DFT results

Task: estimate the DFT (PBEsol) result for monoclinic Sr2SiGeO6 (P21, no. 4).
Answer: speed of sound (shear waves, polycrystal) 2.697 km/s and Θ_D (elastic) 367.4 K

Task: estimate the DFT (PBEsol) result for triclinic Bi3SbNb4O16 (P1, no. 1) (remark: doubtful: the cell isn't fully relaxed).
Answer: speed of sound (shear waves, polycrystal) 2.599 km/s and Θ_D (elastic) 361.4 K

Task: estimate the DFT (PBEsol) result for Hf2N2Se (Immm).
Answer: speed of sound (shear waves, polycrystal) 2.641 km/s and Θ_D (elastic) 339.7 K

Task: estimate the EAM (force field) result for monoclinic Pt10PdAu (C2/m, no. 12).
Answer: speed of sound (shear waves, polycrystal) 1.659 km/s and Θ_D (elastic) 225.9 K